Computed values

FeBiI [Pmn21], -2.25% uniaxial strain along [001]; PBEsol; maximum first-shell Bi–neighbour separation r_max: 2.659 Å
Bi4Sb2Te9 [C2/m, no. 12], +4.5% biaxial strain in the (001) plane; PBE+D3(BJ); maximum first-shell Bi–neighbour separation r_max: 3.284 Å; ε_zz (z normal to the (001) plane): -5.016 %